The reaction Al-O-H* + Zr(NMe2)4 → Al-O-Zr(NMe2)3* + HNMe2 (next cycle's ligand exchange; following O-H* + AlMe3 → O-AlMe2* + CH4 and then O-AlMe2* + H2O → O-AlMe(OH)* + CH4 and then O-AlMe(OH)* + H2O → O-Al(OH)2* + CH4; the grafted Al is bonded to one O and one OH of the surface) on α-cristobalite SiO2(101) with 4.9 single silanols per nm² (1.63 nm² cell) was studied in r2SCAN+rVV10 (remark: the starting surface has a lower form), where its highest occupied level of the slab (before the step, relative to vacuum) equals -7.56 eV and its lowest unoccupied level of the slab (before the step, relative to vacuum) equals -1.39 eV.